Computed values

compound	space group	case	method	remark	ground-state q_Bader(Al) [e]	Bader charge difference Δq of Al (defective minus pristine crystal) [e]
alpha-alumina	R-3c	fluorine–fluorine complex (F_O–F_O), charge -2, atom: Al with 3 O at 1.94 to 2.15 Å, 1.2 Å from the defect	DFT-r2SCAN	the vacancy's electrons may be shared out unevenly	2.12	-0.39